r²SCAN ΔSCF on r²SCAN+rVV10 geometries gives a surface Mo atom (bonded to O and 10 Mo, and to Cl of the adsorbate; 1.1 Å below the adsorbate-free surface's top heavy atom; one of 2 alike) beside intact adsorbed HfCl4 on Mo(110), with half a layer of O in threefold hollows (2×1) (coverage 0.89 per nm²) (remark: its lab check passed, but had no case like this; at best metastable, as a reacted form is lower) a Mo 3d5/2 binding energy (referenced to the Fermi level, calibrated to one measured line) of 228.00 eV, a Mo 3d5/2 binding energy shift relative to the substrate peak of 0.10 eV, an initial-state part of BE(Mo 3d5/2) − BE(substrate Mo 3d5/2) of 0.27 eV and a final-state component of the Mo 3d5/2 CLS (referenced to the substrate line) of -0.17 eV.